Computed values

MoO9W2 (Cmmm) (+1% uniaxial strain parallel to [100]) was studied in PET-OMat-S (machine-learned potential), where its energy relative to the unstrained cell equals 1.635 meV/atom and its uniaxial stress, positive in tension equals 3.349 GPa. Within SevenNet-0 (machine-learned potential), Al3BSb4 (P-43m) (-3% uniaxial strain parallel to [001]) is found to have an energy relative to the unstrained cell of 1.946 meV/atom and a uniaxial stress, positive in tension of -0.764 GPa. GaGe2InTe5 (P3m1) ((0001) plane strained biaxially by +2.25%) was studied in rev-vdW-DF2, where its energy relative to the unstrained cell equals 5.755 meV/atom and its mean in-plane stress, positive in tension equals 1.408 GPa. Co5Ru (Amm2) (+3% equibiaxial strain in (100), other strain components zero) was studied in PBEsol (remark: doubtful), where its energy relative to the unstrained cell equals 32.88 meV/atom.